Computed values

Within r2SCAN, the (B$_{\mathrm{Al}}$–Zr$_{\mathrm{Al}}$) defect complex in AlN (aluminum nitride) (charge +1, C1 symmetry, local vibrational mode: the 3rd highest of 3 found about its light atoms, mostly of atoms other than the defect's B, in a phonon gap) (remark: the structure may be metastable in r2SCAN; the defect has a further local mode, which wasn't calculated) is found to have a kinetic energy distribution (KED) fraction for the more strongly contributing of 2 N atoms located 1.67 Å from the defect B of 0.16, a normalized kinetic energy distribution (KED) weight in the mode for a neighboring N atom 1.71 Å away from the defect's B of 0.09, a normalized kinetic energy distribution (KED) weight in the mode for a neighboring N atom 1.64 Å away from the defect's B of 0.08 and a proportion of the vibrational mode's kinetic energy carried by an N neighbour 1.67 Å away from the B of the defect (lesser share of 2 such neighbours) of 0.07. B on Ga's site next to S on N's site in wurtzite GaN in P63mc (charge +1, Cs symmetry, local vibrational mode: the 3rd highest of 8) was studied in r2SCAN (remark: may lie within the host's longitudinal optical band), where its proportion of the vibrational mode's kinetic energy localised on the boron of the defect equals 0.26, its kinetic energy distribution (KED) fraction for the more strongly contributing of 2 N atoms located 1.59 Å from the defect B equals 0.12, its proportion of the vibrational mode's kinetic energy carried by an N neighbour 1.59 Å away from the B of the defect (lesser share of 2 such neighbours) equals 0.12, its normalized kinetic energy distribution (KED) weight in the mode for a neighboring N atom 1.60 Å away from the defect's B equals 0.10 and its angle between the c axis and the displacement of the defect B atom equals 68 deg. Within r2SCAN, Re on Mo's site next to interstitial H in 2H-MoS2 in P63/mmc (2H polytype, at the measured lattice, charge 0, Cs symmetry, local vibrational mode: the highest of 3, mainly a stretch of S-H) is found to have a proportion of the vibrational mode's kinetic energy localised on the hydrogen of the defect of 0.97, a normalized kinetic energy distribution (KED) weight in the mode for a neighboring S atom 1.39 Å away from the defect's H of 0.03 and an angle between the c axis and the displacement of the defect H atom of 54 deg. Mo on W's site next to P on Se's site in 2H-WSe2 in P63/mmc (2H polytype, at the measured lattice, charge 0, Cs symmetry, local vibrational mode: the highest of 3, mainly a stretch of Mo-P) was studied in r2SCAN, where its proportion of the vibrational mode's kinetic energy localised on the phosphorus of the defect equals 0.70, its squared amplitude of the normalized mass-weighted eigenvector on a Mo atom 2.40 Å from the defect P equals 0.24 and its angle between the c axis and the displacement of the defect P atom equals 37 deg. Si on As's site next to interstitial Li in zinc-blende GaAs in F-43m (charge 0, C3v symmetry, local vibrational mode: the highest of 4, shared by the defect's Si and Li) was studied in r2SCAN, where its proportion of the vibrational mode's kinetic energy localised on the silicon of the defect equals 0.58, its proportion of the vibrational mode's kinetic energy localised on the lithium of the defect equals 0.35, its squared amplitude of the normalized mass-weighted eigenvector on a Ga atom 2.37 Å from the defect Si equals 0.05 and its tilt of the defect Si atom's oscillation direction away from ⟨111⟩ equals 0 deg. As on Si's site next to Mg on Si's site in 4H-SiC in P63mc (4H polytype, charge -1, C1 symmetry, local vibrational mode: the 4th highest of 5, mostly of atoms other than the defect's Mg, in a phonon gap) was studied in r2SCAN (remark: the structure may be metastable in r2SCAN), where its squared amplitude of the normalized mass-weighted eigenvector on a C atom 2.07 Å from the defect Mg equals 0.35, its squared amplitude of the normalized mass-weighted eigenvector on a C atom 2.09 Å from the defect Mg equals 0.18, its proportion of the vibrational mode's kinetic energy localised on the magnesium of the defect equals 0.07 and its squared amplitude of the normalized mass-weighted eigenvector on a C atom 2.06 Å from the defect Mg equals 0.05. Within r2SCAN, interstitial F in bixbyite In2O3 in Ia-3 (charge 0, C1 symmetry, local vibrational mode: the 2nd highest of 2, in a phonon gap) is found to have a normalized kinetic energy distribution (KED) weight in the mode for a neighboring In atom 2.56 Å away from the defect's F of 0.02. Within r2SCAN, the (Be$_{\mathrm{Ga}}$–Si$_{\mathrm{In}}$) defect complex in CuAu-I ordered In$_{0.5}$Ga$_{0.5}$As in P$\bar{4}$m2 (In and Ga in alternate (001) planes (the real alloy is mostly random), charge 0, C1 symmetry, local vibrational mode: the 3rd highest of 6, shared by the defect's Be and Si) is found to have a proportion of the vibrational mode's kinetic energy localised on the beryllium of the defect of 0.74, a proportion of the vibrational mode's kinetic energy localised on the silicon of the defect of 0.18, a normalized kinetic energy distribution (KED) weight in the mode for a neighboring As atom 2.36 Å away from the defect's Be of 0.02 and an angle between the c axis and the displacement of the defect Be atom of 45 deg. The (In$_{\mathrm{Ge}}$–Li$_{\mathrm{i}}$) defect complex in Ge (at the measured lattice, charge 0, C3v symmetry, local vibrational mode: the highest of 2, mainly a stretch of In-Li) was studied in r2SCAN, where its proportion of the vibrational mode's kinetic energy localised on the lithium of the defect equals 0.87, its normalized kinetic energy distribution (KED) weight in the mode for a neighboring In atom 2.59 Å away from the defect's Li equals 0.06 and its tilt of the defect Li atom's oscillation direction away from ⟨111⟩ equals 1 deg. Within r2SCAN, the C$_{\mathrm{O}}$ defect in ferroelectric orthorhombic HfO$_{2}$ (charge -2, at a 4-fold site of O, C1 symmetry, local vibrational mode: the only one) is found to have a proportion of the vibrational mode's kinetic energy localised on the carbon of the defect of 0.82. Be on In's site next to P on In's site in zinc-blende InP in F-43m (charge +1, Cs symmetry, local vibrational mode: the 8th highest of 14 found about its light atoms, mostly of atoms other than the defect's Be and P, in a phonon gap) was studied in r2SCAN (remark: further local modes may be missing; the cell may be too small), where its fraction of the mode's kinetic energy on one P atom 2.29 Å from the defect P atom equals 0.39, its fraction of the mode's kinetic energy on one P atom 2.27 Å from the defect P (larger fraction of 2 such atoms) equals 0.21, its E$_{kin}$(atom)/E$_{kin}$(mode) for P at 2.27 Å from the defect P (smaller ratio of 2 such atoms) equals 0.20 and its fraction of the mode's kinetic energy on one P atom 2.28 Å from the defect P atom equals 0.08. Within r2SCAN, the (C$_{\mathrm{Al}}$–C$_{\mathrm{Al}}$) defect complex in α-Al$_{2}$O$_{3}$ in R$\bar{3}$c (charge +4, Ci symmetry, local vibrational mode: the 6th highest of 6, mostly of atoms other than the defect's C and C) is found to have a fraction of the mode's kinetic energy on an O atom 1.32 Å from the defect's C (largest fraction among 4 such atoms) of 0.17, a proportion of the vibrational mode's kinetic energy carried by an O neighbour 1.32 Å away from the C of the defect (2nd greatest share of 4 such neighbours) of 0.17, a kinetic energy distribution (KED) fraction for the 3rd most contributing of 4 O atoms located 1.32 Å from the defect C of 0.17, a 4th largest fractional contribution to the kinetic energy of the mode among the 4 oxygen atoms 1.32 Å from the defect's carbon atom of 0.16, a kinetic energy distribution (KED) fraction for the more strongly contributing of 2 O atoms located 1.26 Å from the defect C of 0.14 and a proportion of the vibrational mode's kinetic energy carried by an O neighbour 1.26 Å away from the C of the defect (lesser share of 2 such neighbours) of 0.14. The (Al$_{\mathrm{Ge}}$–Si$_{\mathrm{Ge}}$) defect complex in alpha-quartz GeO$_{2}$ (charge -1, C1 symmetry, local vibrational mode: the 11th highest of 11, in a phonon gap) was studied in r2SCAN (remark: may lie within the host's longitudinal optical band), where its proportion of the vibrational mode's kinetic energy localised on the aluminum of the defect equals 0.17, its fraction of the mode's kinetic energy on an O atom 1.75 Å from the defect's Al (largest fraction among 3 such atoms) equals 0.13, its proportion of the vibrational mode's kinetic energy carried by an O neighbour 1.75 Å away from the Al of the defect (2nd greatest share of 3 such neighbours) equals 0.12, its normalized kinetic energy distribution (KED) weight in the mode for a neighboring O atom 1.59 Å away from the defect's Si equals 0.09, its kinetic energy distribution (KED) fraction for the more strongly contributing of 2 O atoms located 1.64 Å from the defect Si equals 0.04 and its proportion of the vibrational mode's kinetic energy carried by an O neighbour 1.64 Å away from the Si of the defect (lesser share of 2 such neighbours) equals 0.04.